TiSi2 (No. 70), H(i) diffusion, no tunneling, with a the shortest axis and c the longest, in the slowest direction, along [100] by PBEsol + harmonic transition-state theory on rescaled r2SCAN geometries and vibrations (remark: not checked against measurements) → log10 of the diffusion coefficient in m²/s at 100 °C -12.8, log10 of the diffusion coefficient in m²/s at 400 °C -10.0, log10 of the diffusion coefficient in m²/s at 800 °C -8.7, apparent activation energy of the diffusion coefficient at 400 °C 0.47 eV, common logarithm of the diffusion frequency factor D₀ in m²/s at 400 °C -6.5
VN (P-6m2), H migration by the interstitial mechanism, no tunneling, in the fastest direction, along [001] by PBEsol + harmonic transition-state theory on rescaled r2SCAN geometries and vibrations (remark: not checked against measurements) → log10 of the diffusion coefficient in m²/s at 100 °C -15.0, log10 of the diffusion coefficient in m²/s at 400 °C -10.7, log10 of the diffusion coefficient in m²/s at 800 °C -8.6, apparent activation energy of the diffusion coefficient at 400 °C 0.72 eV, common logarithm of the diffusion frequency factor D₀ in m²/s at 400 °C -5.2
CoSi (No. 198), F(i) diffusion by PBEsol + harmonic transition-state theory on rescaled r2SCAN geometries and vibrations (remark: not checked against measurements; most of the impurity would be trapped at vacancies, so a measured diffusivity would be lower) → log10 of the diffusion coefficient in m²/s at 100 °C -13.5, log10 of the diffusion coefficient in m²/s at 400 °C -10.4, log10 of the diffusion coefficient in m²/s at 800 °C -8.9, apparent activation energy of the diffusion coefficient at 400 °C 0.53 eV, common logarithm of the diffusion frequency factor D₀ in m²/s at 400 °C -6.5
TaSi2 (No. 180), F(i) diffusion, slowest diffusion direction, almost isotropic by PBEsol + harmonic transition-state theory on rescaled r2SCAN geometries and vibrations (remark: not checked against measurements; most of the impurity would be trapped at vacancies, so a measured diffusivity would be lower) → log10 of the diffusion coefficient in m²/s at 100 °C -13.3, log10 of the diffusion coefficient in m²/s at 400 °C -10.4, log10 of the diffusion coefficient in m²/s at 800 °C -9.2, apparent activation energy of the diffusion coefficient at 400 °C 0.45 eV, common logarithm of the diffusion frequency factor D₀ in m²/s at 400 °C -7.0
NiSi (Pnma), S migration by the interstitial mechanism, at rest S takes a site of Ni and pushes that atom out, in the fastest direction, along [010] by RPBE + harmonic transition-state theory on rescaled r2SCAN geometries and vibrations (remark: not checked against measurements; the small cell strains the saddle, raising its energy; the barrier within one plane is at rougher settings; one saddle of the network is mostly a move of host atoms, with an assumed prefactor; an unconverged hop may be higher; a lower path may have been missed; most of the impurity would be trapped at vacancies, so a measured diffusivity would be lower) → log10 of the diffusion coefficient in m²/s at 100 °C -23.1, log10 of the diffusion coefficient in m²/s at 400 °C -15.9, log10 of the diffusion coefficient in m²/s at 800 °C -12.6, apparent activation energy of the diffusion coefficient at 400 °C 1.19 eV, common logarithm of the diffusion frequency factor D₀ in m²/s at 400 °C -7.0
Rh (Fm-3m), H migration by the interstitial mechanism, no tunneling by r2SCAN+rVV10 + harmonic transition-state theory on rescaled r2SCAN geometries and vibrations (remark: the same calculation in r2SCAN missed its lab check on activation energies) → log10 of the diffusion coefficient in m²/s at 100 °C -12.9, log10 of the diffusion coefficient in m²/s at 400 °C -9.9, log10 of the diffusion coefficient in m²/s at 800 °C -8.6, apparent activation energy of the diffusion coefficient at 400 °C 0.47 eV, common logarithm of the diffusion frequency factor D₀ in m²/s at 400 °C -6.4
TiB2 (No. 191), H(i) diffusion, excluding tunneling effects, slowest principal axis of D, parallel to [001] by PBEsol + harmonic transition-state theory on rescaled r2SCAN geometries and vibrations (remark: not checked against measurements) → log10 of the diffusion coefficient in m²/s at 100 °C -27.8, log10 of the diffusion coefficient in m²/s at 400 °C -18.0, log10 of the diffusion coefficient in m²/s at 800 °C -13.5, apparent activation energy of the diffusion coefficient at 400 °C 1.63 eV, common logarithm of the diffusion frequency factor D₀ in m²/s at 400 °C -5.8
TiAl3 (No. 139), O(i) diffusion, along the fastest diffusion direction, nearly isotropic by r2SCAN+rVV10 + harmonic transition-state theory on rescaled r2SCAN geometries and vibrations (remark: not checked against measurements) → log10 of the diffusion coefficient in m²/s at 100 °C -11.2, log10 of the diffusion coefficient in m²/s at 400 °C -9.3, log10 of the diffusion coefficient in m²/s at 800 °C -8.2, apparent activation energy of the diffusion coefficient at 400 °C 0.35 eV, common logarithm of the diffusion frequency factor D₀ in m²/s at 400 °C -6.6
Al (No. 225), F(i) diffusion by PBEsol + harmonic transition-state theory on rescaled r2SCAN geometries and vibrations (remark: not checked against measurements; most of the impurity would be trapped at vacancies, so a measured diffusivity would be lower) → log10 of the diffusion coefficient in m²/s at 100 °C -13.8, log10 of the diffusion coefficient in m²/s at 400 °C -10.7, log10 of the diffusion coefficient in m²/s at 800 °C -9.2, apparent activation energy of the diffusion coefficient at 400 °C 0.52 eV, common logarithm of the diffusion frequency factor D₀ in m²/s at 400 °C -6.8
Ir (No. 225), F(i) diffusion by RPBE + harmonic transition-state theory on rescaled r2SCAN geometries and vibrations (remark: not checked against measurements; most of the impurity would be trapped at vacancies, so a measured diffusivity would be lower) → log10 of the diffusion coefficient in m²/s at 100 °C -22.9, log10 of the diffusion coefficient in m²/s at 400 °C -15.4, log10 of the diffusion coefficient in m²/s at 800 °C -11.9, apparent activation energy of the diffusion coefficient at 400 °C 1.26 eV, common logarithm of the diffusion frequency factor D₀ in m²/s at 400 °C -6.0
TiSi (No. 62), N(i) diffusion, fastest direction: [010] by r2SCAN + harmonic transition-state theory (remark: not checked against measurements) → log10 of the diffusion coefficient in m²/s at 100 °C -19.6, log10 of the diffusion coefficient in m²/s at 400 °C -13.8, log10 of the diffusion coefficient in m²/s at 800 °C -11.1, apparent activation energy of the diffusion coefficient at 400 °C 0.96 eV, common logarithm of the diffusion frequency factor D₀ in m²/s at 400 °C -6.6
excess nitrogen atom in a-MoN, avg. over cells, w/o tunneling by PBEsol + harmonic transition-state theory on rescaled r2SCAN geometries and vibrations (remark: not checked against measurements; the glass itself settled at a saddle, which makes this unsure; a most stable site has a host atom moved to another place, and a lower one may have been missed; one hop may have a higher saddle; the chain of hops may not join up in DFT; leaves out a cell with no converged saddle; exchange with the host's own atoms wasn't searched, and may be easier; for H in metallic glasses such barriers are mostly above the measured ones; a learned potential made the glass; may be off by several orders of magnitude) → log10 of the diffusion coefficient in m²/s at 25 °C -51.2, log10 of the diffusion coefficient in m²/s at 100 °C -42.3, log10 of the diffusion coefficient in m²/s at 400 °C -26.4
OsAl (No. 221), N(i) diffusion by PBEsol + harmonic transition-state theory on rescaled r2SCAN geometries and vibrations (remark: not checked against measurements) → log10 of the diffusion coefficient in m²/s at 100 °C -28.9, log10 of the diffusion coefficient in m²/s at 400 °C -18.7, log10 of the diffusion coefficient in m²/s at 800 °C -13.9, apparent activation energy of the diffusion coefficient at 400 °C 1.70 eV, common logarithm of the diffusion frequency factor D₀ in m²/s at 400 °C -5.9
ZrSi2 (No. 63), H(i) diffusion, excluding tunneling effects, slowest principal axis of D, parallel to [010] by r2SCAN+rVV10 + harmonic transition-state theory on rescaled r2SCAN geometries and vibrations (remark: not checked against measurements; most of the impurity would be trapped at vacancies, so a measured diffusivity would be lower) → log10 of the diffusion coefficient in m²/s at 100 °C -14.5, log10 of the diffusion coefficient in m²/s at 400 °C -10.6, log10 of the diffusion coefficient in m²/s at 800 °C -8.8, apparent activation energy of the diffusion coefficient at 400 °C 0.65 eV, common logarithm of the diffusion frequency factor D₀ in m²/s at 400 °C -5.8
Ru2Al3 (No. 139), F(i) diffusion, along [001], the slowest diffusion direction by r2SCAN + harmonic transition-state theory (remark: not checked against measurements; the barrier differs much at the rougher settings that chose the path; most of the impurity would be trapped at vacancies, so a measured diffusivity would be lower) → log10 of the diffusion coefficient in m²/s at 100 °C -37.3, log10 of the diffusion coefficient in m²/s at 400 °C -23.7, log10 of the diffusion coefficient in m²/s at 800 °C -17.4, apparent activation energy of the diffusion coefficient at 400 °C 2.26 eV, common logarithm of the diffusion frequency factor D₀ in m²/s at 400 °C -6.8
an extra F atom in amorphous Mo2C, mean over cells, no tunneling by r2SCAN + harmonic transition-state theory (remark: not checked against measurements; a most stable site has a host atom moved to another place, and a lower one may have been missed; an unconverged hop may be higher; a site's energy may be too low, if the glass itself settled; for H in metallic glasses such barriers are mostly above the measured ones; a learned potential made the glass; may be off by several orders of magnitude) → log10 of the diffusion coefficient in m²/s at 25 °C -43.3, log10 of the diffusion coefficient in m²/s at 100 °C -35.9, log10 of the diffusion coefficient in m²/s at 400 °C -23.0